First-principles data

When orthorhombic Hf3Ga5 (space group Cmcm) is calculated with r²SCAN, the mean Bader charge (Hf) is 1.37 e and the mean Bader charge (Ga) is -0.82 e.